Computed values

Hf3CP (Cmcm); DFT-r2SCAN; average Bader volume of Hf: 14.5 Å3; average Bader volume of C: 13.9 Å3; average Bader volume of P: 21.9 Å3
Mg2Ga4Ge (I4/mmm); DFT-r2SCAN; average Bader volume of Mg: 6.5 Å3; average Bader volume of Ga: 23.2 Å3; average Bader volume of Ge: 25.9 Å3
La4Ni2Ag3 (P2/m); DFT-r2SCAN; average Bader volume of La: 23.9 Å3; average Bader volume of Ni: 18.8 Å3; average Bader volume of Ag: 28.7 Å3
Ca2LaAg3 (P4/mmm); DFT-r2SCAN; average Bader volume of Ca: 15.3 Å3; average Bader volume of La: 24.6 Å3; average Bader volume of Ag: 33.5 Å3
MgTi2 (Cmcm); DFT-r2SCAN; average Bader volume of Mg: 8.4 Å3; average Bader volume of Ti: 24.0 Å3
niobium dioxide (Pbca); DFT-r2SCAN; average Bader volume of O: 11.3 Å3
Ba2YFeO5 (Cmc21); r²SCAN+U; average Bader volume of Ba: 23.4 Å3; average Bader volume of Y: 12.8 Å3; average Bader volume of Fe: 9.8 Å3; average Bader volume of O: 16.0 Å3
Ca2ScPt7Si3 (I-4m2); DFT-r2SCAN; average Bader volume of Ca: 12.5 Å3; average Bader volume of Sc: 9.4 Å3; average Bader volume of Pt: 22.7 Å3; average Bader volume of Si: 11.0 Å3
Cr2XeF10 (P-1); r²SCAN+U+rVV10; average Bader volume of Cr: 6.5 Å3; average Bader volume of Xe: 30.7 Å3; average Bader volume of F: 14.2 Å3
C4H12CaO10 (P-1); r²SCAN+rVV10; average Bader volume of Ca: 11.6 Å3; average Bader volume of H: 2.5 Å3; average Bader volume of C: 5.5 Å3; average Bader volume of O: 16.4 Å3
Zr3NbAl2C2 (P3m1); DFT-r2SCAN; average Bader volume of Zr: 14.2 Å3; average Bader volume of Nb: 15.6 Å3; average Bader volume of Al: 23.6 Å3; average Bader volume of C: 13.5 Å3
Rh2VAl (P4/mmm); DFT-r2SCAN; average Bader volume of Rh: 19.4 Å3; average Bader volume of V: 9.9 Å3; average Bader volume of Al: 5.0 Å3
Ba2CeRuO6 (Fm-3m); DFT-r2SCAN; average Bader volume of Ba: 22.9 Å3; average Bader volume of Ce: 14.9 Å3; average Bader volume of Ru: 10.4 Å3; average Bader volume of O: 13.1 Å3
K6Na14ZnTl18 (Pm-3); DFT-r2SCAN; average Bader volume of K: 25.1 Å3; average Bader volume of Na: 12.4 Å3; average Bader volume of Zn: 17.2 Å3; average Bader volume of Tl: 46.7 Å3
Sr2CuAuAs2 (P-6m2); DFT-r2SCAN; average Bader volume of Sr: 18.9 Å3; average Bader volume of Cu: 19.3 Å3; average Bader volume of Au: 26.9 Å3; average Bader volume of As: 29.1 Å3
ThAg5 (F-43m); DFT-r2SCAN; average Bader volume of Th: 23.1 Å3; average Bader volume of Ag: 19.4 Å3
CaMg3Zn3 (P21/m); DFT-r2SCAN; average Bader volume of Ca: 17.7 Å3; average Bader volume of Mg: 17.5 Å3; average Bader volume of Zn: 26.5 Å3
CaPdAl4 (Cmcm); DFT-r2SCAN; average Bader volume of Ca: 13.6 Å3; average Bader volume of Pd: 33.0 Å3; average Bader volume of Al: 16.4 Å3
La2Rh4GaSb3 (P-4m2); DFT-r2SCAN; average Bader volume of La: 22.0 Å3; average Bader volume of Rh: 21.0 Å3; average Bader volume of Ga: 15.7 Å3; average Bader volume of Sb: 22.0 Å3
C10H18O4Pb (P-1); r²SCAN+rVV10; average Bader volume of Pb: 22.9 Å3; average Bader volume of H: 6.7 Å3; average Bader volume of C: 8.0 Å3; average Bader volume of O: 15.8 Å3
platinum disulfide (Fd-3m); DFT-r2SCAN; average Bader volume of Pt: 15.9 Å3; average Bader volume of S: 23.3 Å3
K3Ba2PaO6 (C2/m); DFT-r2SCAN; average Bader volume of K: 20.8 Å3; average Bader volume of Ba: 25.1 Å3; average Bader volume of Pa: 16.1 Å3; average Bader volume of O: 17.6 Å3
YAl2N3 (Cmc21); DFT-r2SCAN; average Bader volume of Y: 13.7 Å3; average Bader volume of Al: 3.8 Å3; average Bader volume of N: 17.7 Å3
ScZnGe (P63/mmc); DFT-r2SCAN; average Bader volume of Sc: 11.8 Å3; average Bader volume of Zn: 16.4 Å3; average Bader volume of Ge: 24.9 Å3